First-principles data

compound & symmetry & case & theory & mean density of states in a window of roughly ±0.2 eV centred on E$_{F}$ [states/eV per atom] & degree of spin polarisation around E$_{F}$ [%] & largest local spin magnetic moment μ$_{spin}$ [μ_B] \\
\hline
AlMn$_{2}$Si & I4/mmm & (100) face, 5.6 Å film & DFT (PBEsol) & 0.724 & 5.46 & 2.836 \\